{"compound": "Cs2 H6 Si1", "space_group": "Fm-3m", "method": "r2SCAN+rVV10", "volume [Å^3/atom]": 16.6}
{"compound": "Mg5Hg3Ga2", "space_group": "P4/mmm", "method": "r2SCAN", "density [g cm⁻³]": 7.23, "formation energy ΔE_cp relative to the most competing phases [meV atom⁻¹]": 25, "cohesive energy [eV/atom]": 1.74, "density of states at the Fermi level [per eV per atom]": 0.33}
{"compound": "Cs2 F6 Se1", "space_group": "Fm-3m", "method": "HSE06", "computed direct gap E_g^dir [eV]": 5.81}
{"compound": "Ba1 Be1 Si1", "space_group": "P-6m2", "method": "r2SCAN", "formation energy per atom [eV/atom]": -0.23}
{"compound": "Cs1 O8 Rh1 Se2", "space_group": "P-3", "method": "the Bethe-Salpeter equation (on r2SCAN's bands)", "total oscillator strength of the lowest bright exciton [per nm³]": 0.99, "ΔE_ST [meV]": 537.9, "oscillator strength of the first bright exciton along its strongest polarization direction [per nm³]": 1.5, "E_b^BSE (lowest singlet exciton) [eV]": 2.059, "energy offset ΔE of the lowest optically bright exciton from the lowest singlet state [meV]": 1588}
{"compound": "Cr3Si-type Nb3Si", "method": "PBEsol", "ω_log [meV]": 18.0, "intrinsic London penetration depth [nm]": 76, "clean-limit coherence length [nm]": 6, "relative spread of the superconducting gap Δ_k across the Fermi surface [%]": 48, "λ⟨ω²⟩ [meV²]": 589}
{"compound": "I1 N3 Rb2", "space_group": "P4/mbm", "method": "r2SCAN, of the electrons alone, at long wavelengths", "double refraction": 0.122, "refr. index": 1.673}
{"compound": "SrCuSb", "space_group": "P63/mmc", "method": "r2SCAN", "volume [Å^3/atom]": 26.1}
{"compound": "Tl3(OH)2Cl", "space_group": "C2/m", "method": "DD-r2SCANH with spin-orbit coupling", "smallest vertical gap relative to the band gap E_g, both from DD-r2SCANH [eV]": 0.34}
{"compound": "Ag1 Cl3 Pb1", "space_group": "R3c", "method": "HSE06", "computed energy gap [eV]": 4.19}
{"compound": "hexagonal niobium disilicide", "method": "PBEsol, fully quasi-harmonic", "fully quasi-harmonic average linear thermal expansivity at 300 K using the PBEsol functional [ppm/°C]": 7.3, "lab value": "linear thermal expansion coefficient = 8.4 10⁻⁶/K (298 K)"}
{"compound": "K4BaV2S8", "space_group": "Ibam", "method": "r2SCAN+rVV10", "remark": "without LO-TO splitting", "highest-frequency Γ mode without LO–TO splitting [cm-1]": 520}
{"compound": "TaS", "space_group": "P-6m2", "method": "r2SCAN", "density [g cm⁻³]": 11.53, "formation energy ΔE_cp relative to the most competing phases [meV atom⁻¹]": 240, "cohesive energy [eV/atom]": 6.26, "density of states at the Fermi level [per eV per atom]": 0.58, "lab value": "TaS (phase not stated): density = 9.2 g/cm³"}
{"compound": "lead metastannate", "space_group": "R3c", "method": "r2SCAN", "density [g cm⁻³]": 9.09, "formation energy ΔE_cp relative to the most competing phases [meV atom⁻¹]": 59, "lab value": "PbSnO3 (phase not stated): density = 8.1 g/cm³"}
{"compound": "dipotassium peroxide", "space_group": "Cmce", "method": "r2SCAN", "formation energy per atom [eV/atom]": -1.18, "lab value": "formation enthalpy = -1.28 eV/atom (298.15 K)"}
{"compound": "digallium pentatelluride", "space_group": "I4/m", "method": "r2SCAN+rVV10", "volume [Å^3/atom]": 31.6}
{"compound": "rhombohedral barium metatitanate", "method": "PBEsol", "formation energy per atom [eV/atom]": -3.22, "lab value": "BaTiO3 (P4mm): formation enthalpy = -1653 kJ/mol, or -3.4266 eV/atom (298 K)"}
{"compound": "Cu1 Li2 Sb1", "space_group": "F-43m", "method": "r2SCAN", "ε(0)": 22.1}
{"compound": "Ba3 K6 P4", "space_group": "R3m", "method": "PBEsol", "volume [Å^3/atom]": 31.9}
{"compound": "Ge1 Pd1 S1", "space_group": "P2_13", "method": "r2SCAN+rVV10", "remark": "without LO-TO splitting", "highest-frequency Γ mode without LO–TO splitting [cm-1]": 340}
{"compound": "Be1 C1 Ca1", "space_group": "P2_1/c", "method": "r2SCAN+rVV10", "formation energy per atom [eV/atom]": -0.16}
{"compound": "K2 P2 Pt1", "space_group": "Cmcm", "method": "r2SCAN", "volume [Å^3/atom]": 27.9}
{"compound": "thorium(IV) tungstate", "space_group": "P-3m1", "method": "r2SCAN", "remark": "with a line 81% as strong at 1012 cm⁻¹", "position of the strongest Raman peak between 700 and 1400 cm⁻¹ [cm-1]": 749}
{"compound": "Li5 N1 O1", "space_group": "R3m", "method": "HSE06+D3", "computed energy gap [eV]": 1.83}